Computed values

Q: What does ωB97X-D3(BJ) give for the gas-phase oxidative addition RhH(CO)3 + Si2H6 → RhH(SiH3)2(CO)3?
A: The reaction entropy ΔS<sub>r</sub> (298 K, 1 bar) is -171.4 J/(mol K) and the ΔZPE of reaction is 11.3 kJ mol⁻¹.

Task: estimate the CCSD(T)//ωB97X-D3(BJ) result for the gas-phase electron–GeF<sub>4</sub>(PH<sub>3</sub>) collision process yielding the GeF<sub>3</sub>(PH<sub>3</sub>)⁺ fragment ion, a neutral F atom and 2 free electrons (remark: not checked against measurements).
Answer: thermodynamic threshold (T = 0 K) 12.22 eV

Q: What does LAK on r²SCAN geometries give for an O atom (bonded to 1 In and 3 Zn; 2.91 Å from the defect) at interstitial H (charge -1; as H on metal; nearest metals Zn at 1.7 Å, Zn at 1.7 Å, In at 3.2 Å, In at 3.2 Å and Zn at 3.5 Å) in amorphous In-Ga-Zn-O (In:Ga:Zn = 2:1:2) (remark: such values missed their lab check; a learned potential made the glass; usually not the lowest form at this charge)?
A: The ¹⁷O quadrupolar coupling constant C_Q is -2.69 MHz.

Task: estimate the r²SCAN on r²SCAN+rVV10 geometries result for a C atom (bonded to H and 2 C, and to Si of the surface) of intact adsorbed pyrrole on bare NiSi(010), in the setting Pnma, whose b is the shortest axis (coverage 0.89 per nm²) (remark: the thin slab distorts; the surface is metastable, as it has a lower form).
Answer: Q<sub>Bader</sub> of C (ground state) -0.54 e, Bader charge on core-ionised C, counting the hole's positive charge -1.19 e and adsorbate's uptake of Bader electrons in response to core ionisation (overstates the charge transfer) 0.63

Q: What does LC-ωPBE-D3(BJ)/SMD//B3LYP-D4 give for the aqueous cleavage of the Al-P bond of Al(OH)2(H2O)-PH2 (a cluster model of AlP) by H3PO4 (3 further explicit waters, etchant at 1 mol/L, a path on which the metal first binds the new group) (remark: this method missed its lab check; includes the metal's uptake of water; the metal may hold too few waters)?
A: The relative Gibbs energy of the pre-reactive complex (25 °C, separated reactants as zero) is -15.8 kJ mol⁻¹, the relative Gibbs energy of intermediate 1 (bond intact, new group other than H2O on the metal center, 25 °C, separated reactants = 0) is -0.2 kJ mol⁻¹, the free energy of intermediate 2, with the bond unbroken and a new non-aqua ligand on the metal centre, relative to the isolated reactants at 25 °C is -39.6 kJ mol⁻¹, the ΔG‡ for H transfer via TS3 measured from the separated reactants at 25 °C is -17.6 kJ mol⁻¹, the ΔG(separated reactants → Int3, 25 °C) with the bond unbroken and a new metal-bound group other than H₂O is -99.3 kJ mol⁻¹ and the ΔG of the product complex vs. separated reactants (25 °C) is -116.7 kJ mol⁻¹.

Task: estimate the RPBE//rev-vdW-DF2 result for Al(CH3CH(CH2)CH3)I adsorbed on Al/Cu-terminated θ-CuAl2(101) (remark: the same calculation in rev-vdW-DF2 missed its lab check).
Answer: formation energy referenced to solid Al and gas-phase CH<sub>4</sub>, HI and H<sub>2</sub> 1.80 eV

Task: estimate the PBEsol ΔSCF on r²SCAN geometries result for a substitutional Au impurity at the Zr site in m-ZrO<sub>2</sub> (charge -3, atom: O with 3 Zr at 2.05 to 2.16 Å, 2.4 Å from the defect) (remark: such values missed their lab check).
Answer: O 1s XPS chemical shift vs. the equivalent site in the defect-free crystal -1.17 eV and ΔE<sub>B</sub>(O 1s) relative to the perfect-crystal O site average -0.95 eV

Task: estimate the harmonic transition-state theory on rev-vdW-DF2 result for the reaction Rh(cod)(Cp)* → Rh(Cp)* + cod* on Rh(111) precovered with 10.2 H per nm² (1.57 nm² cell, cod: 1,5-cyclooctadiene) (remark: this method missed its lab check on clean surfaces' barriers; DFT didn't follow the whole path; may be too fast, as any rise to the separated fragments isn't counted).
Answer: log10(k<sub>1</sub>/s⁻¹), forward step, T = 200 °C -2.6, log10(k<sub>1</sub>/s⁻¹), forward step, T = 300 °C 0.2 and log10(k<sub>1</sub>/s⁻¹), forward step, T = 400 °C 2.3